MnCrSnO6 (manganese chromium tin oxide) (space group P4_2nm, tetragonal) was studied in r2SCAN+U, where its square root of the c-axis mean-square displacement (MSD) of O at 298 K equals 0.062 angstrom and its O RMS displacement ⊥ c at 298 K equals 0.073 angstrom.